First-principles data

[MACE-MPA-0 (machine-learned potential)] AgAuSn8 in C222 (remark: without LO-TO splitting): maximum zone-center phonon frequency (no LO-TO splitting) = 127 cm⁻¹
[PBE] C5Nb2Ta2W in R-3m: electronic DOS in a window of about ±0.2 eV centered on the Fermi energy = 0.371 states/eV per atom
[PBE] ordered CoGe0.25Si0.75 in R3, at a pressure of 1.5 GPa: lattice parameter a = 6.307 Å, c-axis lattice parameter = 7.784 Å, density ρ = 7.294 g/cm3, mean distance to the closest neighbouring atom = 2.328 Å, shortest Si nearest-neighbour distance = 2.316 Å, maximum distance from Si to its first-shell neighbors = 2.793 Å
[PBEsol] ordered Ge0.7Si0.3 in Imm2: ΔHf = 0.02 eV atom⁻¹
[rev-vdW-DF2] SnBiScTe4 in R3m: CBM effective mass = 0.94 m0
[PBE] C3N3Nb4Ta2 in P3m1: calculated electronic band gap = 0.00 eV
[PBEsol] AlBN2 in P3m1, -4.5% biaxial strain in the (0001) plane: total (electronic + ionic) dielectric constant = 9.2
[r²SCAN] AgBrSeSr in P4/nmm (remark: doubtful: it includes the strain energy of another functional's geometry): ΔHf = -1.44 eV atom⁻¹